Simulation summary

gas-phase reaction Cu(tfac)2 → Cu(tfac) + tfac, tfac: trifluoroacetylacetonato
functional: PBE0-D3(BJ)
shortest Cu-O bond to the ligand that leaves, measured in the reactant before dissociation: 1.909 Å
longest Cu-O contact to the leaving ligand before dissociation, in the reactant: 1.912 Å
total Mayer-Wiberg bond order to the leaving ligand: 0.58
Σq_Bader over the atoms of the leaving ligand, reactant state: -0.64 e
ΔE_elec for dissociation into unrelaxed fragments: 398 kJ/mol